Formula & System & Method & Remark & Result \\
\hline
AlN(10-10):NH2,H (one NH2 per top Al, one H per top N) with 2.2 NH2 nm⁻² → Br & 0.93 nm² cell & r²SCAN+rVV10 & from a provisional projection & mean ICOHP of the intact back bonds to N before the modification (surface Al bonded to 1 Br of the added atoms) -5.41 eV; mean ICOHP of the intact back bonds to N after the modification (surface Al bonded to 1 Br of the added atoms) -5.55 eV \\
initially bare ZrN(100), after replacing 4.8 N per nm² by 3 Cl each & 0.84 nm² cell & r²SCAN+rVV10 & a rebuilt layer, which a real surface needn't reach; from a provisional projection & mean ICOHP of the intact back bonds to N before the modification (lifted surface Zr bonded to 4 Cl of the added atoms) -3.58 eV; mean ICOHP of the intact back bonds to N after the modification (lifted surface Zr bonded to 4 Cl of the added atoms) -4.22 eV \\
H-adsorbed cubic TaN(100) (θ = 1.3 H/nm², initially adsorbate-free surface) & 0.77 nm² cell & r²SCAN+rVV10 & from a provisional projection; the starting surface has a lower form & mean ICOHP of the intact back bonds to N before the modification (surface Ta bonded to 1 H of the added atoms) -4.08 eV; mean ICOHP of the intact back bonds to N after the modification (surface Ta bonded to 1 H of the added atoms) -3.58 eV \\
a rearranged form of amorphous Si3N4 with F and NH, after adsorbing 6.9 HF per nm² & 1.16 nm² cell & r²SCAN+rVV10 & a rebuilt layer, which a real surface needn't reach; from a provisional projection; one patch of a glass that a learned potential made & mean ICOHP of the intact back bonds to N before the modification (surface Si bonded to 1 F of the added atoms) -8.22 eV; mean ICOHP of the intact back bonds to N after the modification (surface Si bonded to 1 F of the added atoms) -8.51 eV \\